formula & functional & remark & result \\
\hline
amorphous Ge44Sb24Se32 & r2SCAN+rVV10 & a learned potential made the glass & gravimetric density 5.243 g/cc; Young's modulus of elasticity 37.4 GPa; average coordination number Z 3.19; mean bond length 2.577 angstrom; energy of formation -0.00651 eV/atom \\
amorphous Ge$_{50}$Si$_{11}$Te$_{39}$ (at.%) & r2SCAN+rVV10 & a learned potential made the glass & gravimetric density 5.131 g/cc; Young's modulus of elasticity 39.1 GPa; average coordination number Z 3.23; mean bond length 2.576 angstrom; energy of formation 0.0992 eV/atom \\
amorphous (HfO$_2$)$_{0.51}$(BaO)$_{0.28}$(TiO$_2$)$_{0.21}$ & r2SCAN+rVV10 & a learned potential made the glass & gravimetric density 6.874 g/cc; Young's modulus of elasticity 83.6 GPa; average coordination number of the cations 6.36; mean bond length 2.307 angstrom; energy of formation -3.55 eV/atom \\
amorphous (Ta$_2$O$_5$)$_{0.486}$(Nb$_2$O$_5$)$_{0.383}$(GeO$_2$)$_{0.131}$ & r2SCAN+rVV10 & a learned potential made the glass & gravimetric density 5.741 g/cc; Young's modulus of elasticity 76.7 GPa; average coordination number of the cations 5.45; mean bond length 1.942 angstrom; energy of formation -2.85 eV/atom \\
amorphous (ZrO$_2$)$_{0.734}$(Ta$_2$O$_5$)$_{0.158}$(Nb$_2$O$_5$)$_{0.108}$ & r2SCAN+rVV10 & a learned potential made the glass & gravimetric density 5.989 g/cc; Young's modulus of elasticity 116 GPa; average coordination number of the cations 6.25; mean bond length 2.074 angstrom; energy of formation -3.34 eV/atom \\
amorphous SiO$_2$–MgO–Al$_2$O$_3$ (81.7 mol% SiO$_2$, 13.6 mol% MgO, 4.7 mol% Al$_2$O$_3$) & r2SCAN+rVV10 & a learned potential made the glass & gravimetric density 2.448 g/cc; Young's modulus of elasticity 80.3 GPa; average coordination number of the cations 4.10; mean bond length 1.693 angstrom; energy of formation -2.97 eV/atom \\
boron silicon phosphorus oxide glass (Si/(B+Si+P) = 0.26, P/(B+Si+P) = 0.21) & r2SCAN+rVV10 & a learned potential made the glass & gravimetric density 2.214 g/cc; Young's modulus of elasticity 42.9 GPa; average coordination number of the cations 3.55; mean bond length 1.485 angstrom; energy of formation -2.57 eV/atom \\
amorphous (HfO$_2$)$_{0.628}$(TiO$_2$)$_{0.22}$(SiO$_2$)$_{0.105}$(Ta$_2$O$_5$)$_{0.047}$ & r2SCAN+rVV10 & a learned potential made the glass & gravimetric density 7.488 g/cc; Young's modulus of elasticity 130 GPa; average coordination number of the cations 5.86; mean bond length 2.027 angstrom; energy of formation -3.47 eV/atom \\
amorphous La44Ta31Al25 oxide & r2SCAN+rVV10 & a learned potential made the glass & gravimetric density 6.432 g/cc; Young's modulus of elasticity 98.9 GPa; average coordination number of the cations 6.13; mean bond length 2.223 angstrom; energy of formation -3.44 eV/atom \\
amorphous La93Al7 oxide & r2SCAN+rVV10 & a learned potential made the glass & gravimetric density 6.017 g/cc; Young's modulus of elasticity 75.6 GPa; average coordination number of the cations 6.11; mean bond length 2.416 angstrom; energy of formation -3.62 eV/atom \\
silicon germanium niobium oxide glass (Ge/(Si+Ge+Nb) = 0.26, Nb/(Si+Ge+Nb) = 0.11) & r2SCAN+rVV10 & a learned potential made the glass & gravimetric density 2.837 g/cc; Young's modulus of elasticity 56.9 GPa; average coordination number of the cations 4.12; mean bond length 1.690 angstrom; energy of formation -2.63 eV/atom \\
amorphous SiO$_2$–Al$_2$O$_3$ (90.1 mol% SiO$_2$, 9.9 mol% Al$_2$O$_3$) & a learned potential & - & specific mass 2.248 g/cc; number density of atoms 67.42 atoms/nm³; average coordination number of the cations 4.015 \\
amorphous Y73Hf14Ta13 oxide & r2SCAN+rVV10 & a learned potential made the glass & gravimetric density 6.183 g/cc; Young's modulus of elasticity 116 GPa; average coordination number of the cations 6.25; mean bond length 2.231 angstrom; energy of formation -3.73 eV/atom \\
amorphous In$_2$O$_3$–ZnO–SnO$_2$ (29 mol% In$_2$O$_3$, 41.3 mol% ZnO, 29.7 mol% SnO$_2$) & r2SCAN+rVV10 & a learned potential made the glass & gravimetric density 6.456 g/cc; Young's modulus of elasticity 101 GPa; average coordination number of the cations 5.23; mean bond length 2.090 angstrom; energy of formation -1.71 eV/atom \\
amorphous La$_2$O$_3$–HfO$_2$ (78.6 mol% La$_2$O$_3$, 21.4 mol% HfO$_2$) & r2SCAN+rVV10 & a learned potential made the glass & gravimetric density 6.600 g/cc; Young's modulus of elasticity 87.4 GPa; average coordination number of the cations 6.47; mean bond length 2.422 angstrom; energy of formation -3.68 eV/atom \\
amorphous La$_2$O$_3$–Al$_2$O$_3$–Ga$_2$O$_3$ (50 mol% La$_2$O$_3$, 37 mol% Al$_2$O$_3$, 13 mol% Ga$_2$O$_3$) & r2SCAN+rVV10 & a learned potential made the glass & gravimetric density 5.095 g/cc; Young's modulus of elasticity 80.7 GPa; average coordination number of the cations 5.46; mean bond length 2.229 angstrom; energy of formation -3.34 eV/atom \\
amorphous Mo$_{72}$Ti$_{16}$Y$_{12}$ (at.%) & r2SCAN & a learned potential made the glass & gravimetric density 8.124 g/cc; average coordination number Z 12.7; mean bond length 2.966 angstrom; energy of formation 0.269 eV/atom \\
amorphous Si61Ba30P9 oxide & r2SCAN+rVV10 & a learned potential made the glass & gravimetric density 3.450 g/cc; Young's modulus of elasticity 49.0 GPa; average coordination number of the cations 4.96; mean bond length 2.120 angstrom; energy of formation -3.06 eV/atom \\
amorphous Fe$_{82}$B$_{11}$P$_7$ (at.%) & r2SCAN & a learned potential made the glass & gravimetric density 7.263 g/cc; average coordination number Z 12.2; mean bond length 2.513 angstrom; energy of formation -0.00257 eV/atom \\
amorphous Al54Hf46 oxynitride with 44% N & r2SCAN+rVV10 & a learned potential made the glass & gravimetric density 6.842 g/cc; Young's modulus of elasticity 175 GPa; average coordination number of the cations 5.07; mean bond length 2.005 angstrom; energy of formation -2.54 eV/atom \\
amorphous Hf72Sr28 oxynitride with 29% N & r2SCAN+rVV10 & a learned potential made the glass & gravimetric density 8.043 g/cc; Young's modulus of elasticity 107 GPa; average coordination number of the cations 5.97; mean bond length 2.261 angstrom; energy of formation -3.01 eV/atom \\
amorphous Hf57La32Si11 oxide & r2SCAN+rVV10 & a learned potential made the glass & gravimetric density 7.392 g/cc; Young's modulus of elasticity 104 GPa; average coordination number of the cations 6.17; mean bond length 2.208 angstrom; energy of formation -3.67 eV/atom \\
amorphous (TiO$_2$)$_{0.667}$(Nb$_2$O$_5$)$_{0.247}$(Ta$_2$O$_5$)$_{0.087}$ & r2SCAN+rVV10 & a learned potential made the glass & gravimetric density 4.647 g/cc; Young's modulus of elasticity 95.7 GPa; average coordination number of the cations 5.61; mean bond length 1.945 angstrom; energy of formation -3.07 eV/atom \\
amorphous ZrO$_2$–La$_2$O$_3$ (93.6 mol% ZrO$_2$, 6.4 mol% La$_2$O$_3$) & r2SCAN+rVV10 & a learned potential made the glass & gravimetric density 5.613 g/cc; Young's modulus of elasticity 124 GPa; average coordination number of the cations 6.60; mean bond length 2.187 angstrom; energy of formation -3.69 eV/atom \\
amorphous Ga85Zr15 oxide & r2SCAN+rVV10 & a learned potential made the glass & gravimetric density 5.175 g/cc; Young's modulus of elasticity 111 GPa; average coordination number of the cations 4.81; mean bond length 1.937 angstrom; energy of formation -2.27 eV/atom \\
amorphous (SiO$_2$)$_{0.686}$(Al$_2$O$_3$)$_{0.183}$(ZrO$_2$)$_{0.13}$ & r2SCAN+rVV10 & a learned potential made the glass & gravimetric density 2.805 g/cc; Young's modulus of elasticity 84.8 GPa; average coordination number of the cations 4.27; mean bond length 1.742 angstrom; energy of formation -3.06 eV/atom \\
amorphous (SnO$_2$)$_{0.573}$(ZnO)$_{0.198}$(SiO$_2$)$_{0.187}$(Al$_2$O$_3$)$_{0.042}$ & r2SCAN+rVV10 & a learned potential made the glass & gravimetric density 5.467 g/cc; Young's modulus of elasticity 114 GPa; average coordination number of the cations 5.14; mean bond length 1.975 angstrom; energy of formation -2.05 eV/atom \\
amorphous W72Si28 & r2SCAN & a learned potential made the glass & gravimetric density 15.27 g/cc; average coordination number Z 12.5; mean bond length 2.806 angstrom; energy of formation 0.157 eV/atom \\
amorphous Ge$_8$Se$_9$S$_{83}$ (at.%) & r2SCAN+rVV10 & a learned potential made the glass & gravimetric density 2.401 g/cc; Young's modulus of elasticity 10.7 GPa; average coordination number Z 2.16; mean bond length 2.139 angstrom; energy of formation 0.00220 eV/atom \\
amorphous (Ga$_2$O$_3$)$_{0.385}$(In$_2$O$_3$)$_{0.154}$(ZnO)$_{0.277}$(SnO$_2$)$_{0.185}$ & r2SCAN+rVV10 & a learned potential made the glass & gravimetric density 5.842 g/cc; Young's modulus of elasticity 114 GPa; average coordination number of the cations 4.85; mean bond length 1.991 angstrom; energy of formation -1.86 eV/atom \\
amorphous Si$_{0.64}$Al$_{0.27}$Ca$_{0.09}$O$_{1.23}$N$_{0.37}$ & r2SCAN+rVV10 & a learned potential made the glass & gravimetric density 2.717 g/cc; Young's modulus of elasticity 112 GPa; average coordination number of the cations 4.26; mean bond length 1.805 angstrom; energy of formation -2.57 eV/atom \\
amorphous Ge$_8$As$_{27}$Te$_{58.5}$S$_{6.5}$ (at.%) & a learned potential & - & specific mass 5.181 g/cc; number density of atoms 30.36 atoms/nm³; MCN 2.564 \\